| Compound | Symmetry | Case | Theory | Net magnetic moment [μB/atom] |
|---|---|---|---|---|
| Cr4AgHgSe8 | F-43m | ↑↑↓↓ | TM | 0.00 |